Calculations on MoTiV2S8 in Pmm2, #25 with PBEsol+DMFT yield a largest local d moment surviving at long times in the paramagnet of 0.680 μ_B and a largest instantaneous d-electron local moment of 1.836 μ_B.
Calculations on PbTi2N in R-3m, #166 with BEEF-vdW yield an electronic DOS in a window of about ±0.4 eV centered on the Fermi energy of 0.657 states/eV per atom.
With DFT (LDA), we obtain for a (010)-oriented ZnNiRh4 surface in C2/m, #12 (11.8 Å film) a workfunction of 4.50 eV.
With AM05, we obtain for In2Ag6Ni3 in C2/m, #12 (remark: doubtful: it includes the strain energy of another functional's geometry) a ΔHf of 0.06 eV per atom.
Calculations on Pt5Ru3 in P4/mmm, #123 with optB86b-vdW yield an electronic DOS in a window of about ±0.4 eV centered on the Fermi energy of 1.316 states/eV per atom.
With PET-OMat-S (machine-learned potential), we obtain for Nb2MoTaHf2 in Imma, #74 a highest phonon frequency at q = 0 for the cell used in the calculation of 195.8 1/cm and a mixing energy relative to HfTaNb and HfMoNb in the P4/nmm structure of 21.44 meV atom⁻¹.
Calculations on a (010)-oriented Ti2NbHfO8 surface in Cmmm, #65 (10.0 Å film) with DFT-r2SCAN yield a magnetization M of 0.08 μ_B/atom.
Calculations on RuCo5Ge2Si in Amm2, #38 with optPBE-vdW yield an electronic DOS in a window of about ±0.4 eV centered on the Fermi energy of 1.241 states/eV per atom, a spin polarisation near the Fermi level of -56.29 %, a largest local magnetic moment (spin contribution) of 1.136 μ_B and a mixing energy relative to Ru6Ge2Si and Co6Ge2Si in the P-62m structure of 6.013 meV atom⁻¹.